First-principles data

r²SCAN predicts that lithium incorporated on the hafnium sublattice in monoclinic hafnium(IV) oxide (μ$_{tot}$(q = -2) = 1 μB, μ$_{tot}$(q = -3) = 0 μB) (remark: one charge is never the lowest (negative U); such values missed their lab check) has an energy of the effective phonon mode at charge -2, 1D configuration coordinate for the -2/-3 transition of 26 meV, a reorganisation energy λ for q = -3, starting at the q = -2 equilibrium geometry of 1.21 eV, a Huang–Rhys factor on the q = -3 potential energy surface, starting from the q = -2 structure of 30, an energy of the effective phonon mode at charge -3, 1D configuration coordinate for the -2/-3 transition of 35 meV and an emission linewidth at 0 K for electron capture by the -2 charge state of 0.57 eV.